Calculated properties

Calculations on an O atom (bonded to 2 In, 1 Ga and 1 Zn at 1.86 to 2.44 Å) in amorphous In-Ga-Zn oxide (In:Ga:Zn = 1:1:2) (defect-free, quenched sample 7) with r²SCAN (remark: such values missed their lab check; a learned potential made the glass; the sign means little, as η is near 1) yield a C_Q(¹⁷O) of 2.68 MHz and an asymmetry parameter of the nuclear quadrupole interaction of 0.93.
With HSE06 on r²SCAN geometries, we obtain for an O atom (bonded to 3 In and 1 Zn; 2.94 Å from the defect) at an O vacancy holding two H (charge 0; as two H on metals; the missing O was bonded to 2 In and 2 Zn; nearest metals Zn at 1.9 Å, In at 2.2 Å, In at 2.5 Å, Zn at 2.7 Å and Zn at 3.6 Å) in a-In-Zn-O (cation ratio In:Zn = 1:5) (remark: such values missed their lab check; a learned potential made the glass) a C_Q(¹⁷O) of 2.67 MHz.
Calculations on an O atom (bonded to 3 Ga; 2.24 Å from the defect) at an O vacancy holding one H (charge +1; as H on metal; the missing O was bonded to 1 In and 2 Ga; nearest metals Ga at 1.6 Å, In at 2.5 Å, Ga at 2.8 Å, Ga at 2.8 Å and In at 3.2 Å) in amorphous InGaZnO_x (In/Ga/Zn molar ratio 2/3/1) with r²SCAN (remark: such values missed their lab check; a learned potential made the glass; includes a lasting rearrangement of the glass) yield a C_Q(¹⁷O) of 5.17 MHz and an asymmetry parameter of the nuclear quadrupole interaction of 0.79.
Calculations on an O atom (bonded to 2 In, 1 Ga and 1 Zn; 2.88 Å from the defect) at interstitial H (charge +1; as a hydroxyl; nearest metals In at 2.5 Å, In at 2.5 Å, In at 2.7 Å, Zn at 3.0 Å and In at 3.3 Å) in amorphous InGaZnO_x (In/Ga/Zn molar ratio 2/1/2) with LAK on r²SCAN geometries (remark: such values missed their lab check; a learned potential made the glass) yield a C_Q(¹⁷O) of -2.59 MHz.
Calculations on an O atom (bonded to 1 In and 2 Ga; 3.98 Å from the defect) at an O vacancy with two H 3.5 and 4.1 Å away (charge 0; as two H on metals; the missing O was bonded to 1 In and 2 Ga; the metals nearest to the vacant site are Ga at 2.0 Å, In at 2.0 Å, Ga at 2.3 Å, In at 3.0 Å and In at 3.5 Å) in amorphous In-Ga oxide (In:Ga = 1:2) with LAK on r²SCAN geometries (remark: such values missed their lab check; a learned potential made the glass) yield a C_Q(¹⁷O) of 3.45 MHz.
With r²SCAN, we obtain for an O atom (bonded to 3 Ga; 3.04 Å from the defect) at interstitial H (charge -1; as a hydroxyl; nearest metals Ga at 2.2 Å, In at 2.6 Å, Ga at 2.8 Å, Ga at 2.8 Å and Ga at 3.1 Å) in amorphous In-Ga oxide (In:Ga = 1:5) (remark: such values missed their lab check; a learned potential made the glass; metals trap two of the electrons, and in HSE06 such forms are almost never as stable as charge +1; includes a lasting rearrangement of the glass) a C_Q(¹⁷O) of 4.66 MHz and an asymmetry parameter of the nuclear quadrupole interaction of 0.57.
With r²SCAN, we obtain for an O atom (bonded to 3 Ga; 3.79 Å from the defect) at an O vacancy holding one H (charge +1; as H on metal; the missing O was bonded to 3 Ga; nearest metals Ga at 1.8 Å, Ga at 1.8 Å, Ga at 2.0 Å, Zn at 2.9 Å and Ga at 3.0 Å) in amorphous Ga-Zn oxide (Ga:Zn = 5:1) (remark: such values missed their lab check; a learned potential made the glass) a C_Q(¹⁷O) of 5.45 MHz and an asymmetry parameter of the nuclear quadrupole interaction of 0.87.
Calculations on an O atom (bonded to 2 In and 2 Zn; 3.75 Å from the defect) at an O vacancy with one H 2.6 Å away (charge -1; as H on metal; the missing O was bonded to 3 In; the metals nearest to the vacant site are In at 1.7 Å, In at 1.8 Å, In at 2.3 Å, In at 3.1 Å and Ga at 3.4 Å) in amorphous InGaZnO_x (In/Ga/Zn molar ratio 2/1/1) with LAK on r²SCAN geometries (remark: such values missed their lab check; a learned potential made the glass; it may ionize in a larger cell; metals trap two of the electrons, and in HSE06 such forms are almost never as stable as charge +1) yield a C_Q(¹⁷O) of 0.93 MHz.